DFT results

When Mg(SCN)2 (space group C2/m) is calculated with r2SCAN+rVV10, the static dielectric constant κ is 5.7.